clean TiN(100), one impact of a neutral 50 eV Ar atom, incident at 55° from the normal, on a line that passes 1.00 Å from N at the top and 0.68 Å from Ti 0.2 Å below the top, slab at 0 K | r2SCAN molecular dynamics (remark: not checked against measurements; one trajectory, not a mean) | Ar kinetic energy after reflection 25.20 eV | E<sub>f</sub>/E<sub>i</sub> of the scattered Ar 50.4 % | exit angle of the scattered Ar from the surface normal 54 ° | scattering angle of reflected Ar relative to the incident direction 72 °
NH<sub>2</sub>/NH-terminated β-Si<sub>3</sub>N<sub>4</sub>(0001) (6.0 NH<sub>2</sub> nm⁻², 6.0 NH nm⁻²), band of the antisymmetric C-H stretch of CH3 bonded to C (4 modes per cell) at the reacting site before the step N-Hf(NH2)(NEtMe)2* + NH3 → N-Hf(NH2)2(NEtMe)* + HNEtMe (earlier: Hf(NEtMe)4 binds at N-H and loses NEtMe as HNEtMe, then NH3 replaces the grafted group's NEtMe with NH2, releasing HNEtMe), cell area 1.5 nm² | r2SCAN+rVV10 (remark: such values missed their lab check in r2SCAN+rVV10) | harmonic vibrational frequency of the band's lowest mode 3070 1/cm | highest harmonic frequency in the band 3091 1/cm | harmonic wavenumber for polarization perpendicular to the surface 3086 1/cm | harmonic IR band position for light polarized parallel to the surface 3074 1/cm
amorphous In-Zn-O with In:Zn = 5:1, In atom (bonded to 5 O and 1 H; to 6 O without the defect; 1.94 Å from the defect) at interstitial H (charge -1; as H on metal; nearest metals In at 1.9 Å, In at 1.9 Å, In at 3.2 Å, In at 3.2 Å and In at 3.5 Å) | HSE06 on r2SCAN geometries (remark: such values missed their lab check, which had only other elements; a learned potential made the glass; usually not the lowest form at this charge; includes a lasting rearrangement of the glass; the sign means little, as η is near 1) | ¹¹⁵In NQCC (C_Q) 256 MHz
aqueous conversion of [Sr(H3SiO4)(OH)(H2O)6] (distorted dodecahedral, singlet, ligand bound by 1 OH, protonated at O ×2 and coordinated O) to [Sr(H3SiO4)(OH)(H2O)5] (pentagonal bipyramidal, singlet, ligand bound by 1 O, protonated at O ×3), balanced by liquid water; ligand, in any protonation state: silicate | PBE0-D3(BJ)/SMD//B3LYP-D4 with no outer waters (remark: not checked against measurements) | standard Gibbs free energy change at 25 °C -4.8 kJ/mol